Compound; System; Method; Remark; Transition level above valence band of Si0.75Ge0.25 (-1/-2) [eV]
V_Si near the SiO2/Si0.75Ge0.25(110) interface (Si0.75Ge0.25 pseudomorphic to Si); 2.9 Å from interface 1 on the Si0.75Ge0.25 side, at a site with 2 Ge and 2 Si nearest neighbours; TASK; "one site in one model; a metastable level in HSE06; the carrier is trapped on other atoms nearby; the same calculation in HSE06 missed its lab check"; 0.47